When Fe_i in m-HfO2 (charge +1, spin 3/2, about Ci symmetry, nucleus: O with 4 Hf at 2.16 to 2.26 Å, 3.11 Å from the atom with the most spin, mean of 2 alike) is calculated with PBEsol on HSE06 geometries (remark: the sign means little, as η is near 1), the quadrupolar coupling constant χ of oxygen-17 is 0.46 MHz.

We ran r2SCAN on HSE06 geometries on C_Si-As_Si in quartz (SiO2) (P3221) (charge 0, spin 1/2, about C1 symmetry, nucleus: O with 1 C at 1.38 Å and 1 As at 1.90 Å, 1.9 Å from the atom with the most spin) (remark: this charge is never the stable one) and found that its quadrupolar coupling constant χ of oxygen-17 is -9.31 MHz and its net unpaired spin inside the atomic Voronoi polyhedron is 0.266 electrons.

When N_i in alpha-Al2O3 (R-3c) (charge 0, spin 1/2, about C1 symmetry, nucleus: O with 4 Al at 1.83 to 2.08 Å, 2.35 Å from the atom with the most spin) is calculated with r2SCAN on HSE06 geometries (remark: the sign means little, as η is near 1), the quadrupolar coupling constant χ of oxygen-17 is -2.08 MHz.

We ran r2SCAN on HSE06 geometries on N_O-Li_Zn in indium gallium zinc oxide InGaZnO4 (P2/m) (Ga and Zn ordered in rows, charge +3, spin 1/2, on the O site with 2 Ga and 2 Zn at a mean 1.99 Å, about C1 symmetry, nucleus: O with 1 N at 1.38 Å and 2 Ga at 2.00 to 2.11 Å, 1.38 Å from the atom with the most spin) and found that its quadrupolar coupling constant χ of oxygen-17 is -11.8 MHz and its net unpaired spin inside the atomic Voronoi polyhedron is 0.107 electrons.

When La on Zr's site in monoclinic ZrO2 (P21/c) (charge +2, spin 3/2, about C1 symmetry, nucleus: O with 3 Zr at 2.14 to 2.20 Å, 1 La at 2.38 Å and 1 O at 2.39 Å, 2.39 Å from the atom with the most spin) is calculated with r2SCAN on HSE06 geometries (remark: a lower, rearranged state exists; the sign means little, as η is near 1), the quadrupolar coupling constant χ of oxygen-17 is -0.39 MHz.